SnSSe, isolated sheet, bilayer, one layer rotated by 180°, Se directly above S by PBEsol+D3(BJ)+SOC => calculated band gap 0.39 eV
chalcopyrite-type zinc tin antimonide by r2SCAN => volume 31.6 Å³ per atom